Calculated properties

## YAG (Y3Al5O12) (space group Ia-3d), interstitial Cu
r2SCAN results
remark: this charge state isn't settled
distance from the Cu atom to its nearest neighbour, O (charge +3): 1.81 Å

## ceria (CeO2), copper interstitial (Cu_i)
r2SCAN results
distance from the Cu atom to its nearest neighbour, O (charge +3): 1.85 Å
distance from the Cu atom to its nearest neighbour, O (charge +2): 2.06 Å

## alpha-quartz GeO2 (space group P3_121, trigonal), copper interstitial (Cu_i)
r2SCAN results
remark: this charge state isn't settled
distance from the Cu atom to its nearest neighbour, O (charge 0): 1.84 Å

## ferroelectric orthorhombic HfO2, copper substituting for hafnium (Cu_Hf)
DD-RSH-CAM results
remark: this charge state isn't settled
distance from the Cu atom to its nearest neighbour, O (charge +5): 1.76 Å
displacement of the Cu atom from the lattice site (charge +5): 1.08 Å

## tetragonal BaTiO3 (space group P4mm, tetragonal), copper substituting for barium (Cu_Ba)
r2SCAN results
remark: the perfect host is probably unstable at 0 K
distance from the Cu atom to its nearest neighbour, O (charge +1): 1.84 Å
displacement of the Cu atom from the lattice site (charge +1): 1.49 Å
distance from the Cu atom to its nearest neighbour, O (charge 0): 1.96 Å
displacement of the Cu atom from the lattice site (charge 0): 1.37 Å
distance from the Cu atom to its nearest neighbour, O (charge -1): 2.14 Å
displacement of the Cu atom from the lattice site (charge -1): 1.08 Å

## cubic Sc2O3 (space group Ia-3), Cu on Sc's site, on the 8a site with 6 O neighbours at a mean 2.12 Å
r2SCAN results
distance from the Cu atom to its nearest neighbour, O (charge +2): 1.95 Å
displacement of the Cu atom from the lattice site (charge +2): 0.00 Å
distance from the Cu atom to its nearest neighbour, O (charge +1): 1.95 Å
displacement of the Cu atom from the lattice site (charge +1): 0.00 Å
distance from the Cu atom to its nearest neighbour, O (charge 0): 2.05 Å
displacement of the Cu atom from the lattice site (charge 0): 0.00 Å

## rutile TiO2, copper substituting for titanium (Cu_Ti)
DD-RSH-CAM results
distance from the Cu atom to its nearest neighbour, O (charge -1): 1.97 Å
displacement of the Cu atom from the lattice site (charge -1): 0.00 Å
distance from the Cu atom to its nearest neighbour, O (charge -2): 2.03 Å
displacement of the Cu atom from the lattice site (charge -2): 0.00 Å

## ZrSiO4 (space group I41/amd), interstitial Cu
r2SCAN results
remark: this charge state isn't settled
distance from the Cu atom to its nearest neighbour, O (charge -2): 2.05 Å
distance from the Cu atom to its nearest neighbour, O (charge -3): 2.02 Å

## rhombohedral LiNbO3 (space group R3c, rhombohedral), copper interstitial (Cu_i)
DD-RSH-CAM results
remark: the guest may have taken a host atom's site
distance from the Cu atom to its nearest neighbour, O (charge +4): 1.93 Å
distance from the Cu atom to its nearest neighbour, O (charge +3): 1.97 Å
distance from the Cu atom to its nearest neighbour, O (charge +2): 1.99 Å
distance from the Cu atom to its nearest neighbour, O (charge +1): 2.04 Å
distance from the Cu atom to its nearest neighbour, O (charge 0): 2.04 Å

## triclinic ordered Hf0.5Zr0.5O2 (space group P-1, triclinic), copper interstitial (Cu_i), ordered alloy
DD-RSH-CAM results
distance from the Cu atom to its nearest neighbour, O (charge +3): 1.78 Å
distance from the Cu atom to its nearest neighbour, O (charge +2): 1.89 Å
distance from the Cu atom to its nearest neighbour, O (charge +1): 1.92 Å
distance from the Cu atom to its nearest neighbour, O (charge -1): 1.94 Å

## paratellurite (TeO2), copper interstitial (Cu_i)
HSE06 results
distance from the Cu atom to its nearest neighbour, O (charge +2): 1.87 Å
distance from the Cu atom to its nearest neighbour, O (charge +1): 2.04 Å
distance from the Cu atom to its nearest neighbour, O (charge -1): 2.04 Å

## corundum (Al2O3), copper substituting for aluminum (Cu_Al)
DD-RSH-CAM results
distance from the Cu atom to its nearest neighbour, O (charge +2): 1.89 Å
displacement of the Cu atom from the lattice site (charge +2): 0.15 Å
distance from the Cu atom to its nearest neighbour, O (charge +1): 1.91 Å
displacement of the Cu atom from the lattice site (charge +1): 0.12 Å
distance from the Cu atom to its nearest neighbour, O (charge 0): 1.91 Å
displacement of the Cu atom from the lattice site (charge 0): 0.03 Å